Simulation summary

formula & symmetry & system & theory & result & experiment \\
\hline
CdAu2Cs2 & Immm, No. 71 & (010)-oriented surface & r2SCAN+rVV10 & surface energy γ 0.34 J m-2 & - \\
Si2Te3 & C2 & - & r²SCAN & calculated E_g 1.40 eV & Si2Te3 (hexagonal, P-31c): band gap 1.89 eV \\
Sn2Ti5Cu7Na14O28 & C2/m, No. 12 & - & r2SCAN+U & heat of formation -2.03 eV per atom & - \\
AgNa2Sb & Cmcm, No. 63 & temperature: 300 & Boltzmann equation in r2SCAN+rVV10 & mean κ_lat at T = 300 K obtained by solving the phonon Boltzmann equation with r2SCAN force constants 1.40 W/m·K; lattice thermal conductivity along the least conductive direction at 300 K (BTE, r2SCAN) 1.12 W/m·K; highest-to-lowest directional ratio of lattice thermal conductivity κ_l at 300 K obtained by solving the BTE with r2SCAN force constants 1.67; mean fractional phonon linewidth at T = 300 K from r²SCAN Boltzmann transport calculations 3.77 %; ratio of coherence conductivity κ_c to total lattice thermal conductivity κ_L at 300 K (BTE with the r2SCAN functional) 8.33 % & - \\